r2SCAN run on substitutional nitrogen impurity (N_O) in low-density (5.53 g cm⁻³) amorphous InGaZnO4, -1 charge state, nitride N coordinated by one Ga (1.88 Å) and three In (2.09, 2.16, 2.20 Å) (remark: a learned potential made the glass) finished: highest harmonic wavenumber of the defect's atoms, with the host held = 671 cm-1, Bader charge of that N = -1.58 e